Crystal, Space group, Theory, "Theoretical direct gap Eg,dir [eV]", experiment
cubic barium difluoride, Fm3̄m, PBE0, 9.380, "smallest direct gap 11.0 eV (fluorite, single crystal, Γ15-Γ1 interband transition, above exciton peak, reflection spectra)"